DFT results

4H-carborundum (P6_3mc), defect pair of a vacant carbon site and a magnesium dopant on a silicon site (VC–MgSi), 4H polytype, charge +1, spin 1/2, on the hexagonal site of Si and the quasi-cubic site of C, about C1 symmetry, nucleus: C with 4 Si at 1.88 to 1.89 Å, 2.91 Å from the atom with the most spin, the 2nd highest in isotropic coupling's size of 3 such by DD-PBE0 on HSE06 geometries → ¹³C Fermi contact term a 10.8 MHz, axial component b of the carbon-13 hyperfine tensor (A∥ = a + 2b) 5.08 MHz, spin density integrated over the atom's Voronoi cell 0.046 electrons
C (Fd-3m), Ti on C's site, charge -1, spin 1/2, about D2d symmetry, nucleus: C with 4 C at 1.49 to 1.56 Å, 2.57 Å from the atom with the most spin, mean of 8 alike by HSE06 → ¹³C Fermi contact term a 35.1 MHz, axial component b of the carbon-13 hyperfine tensor (A∥ = a + 2b) 1.42 MHz, spin density integrated over the atom's Voronoi cell 0.013 electrons, PAW-sphere s spin population of the atom 0.005 electrons, local p-channel spin population (PAW-sphere projection) 0.005 electrons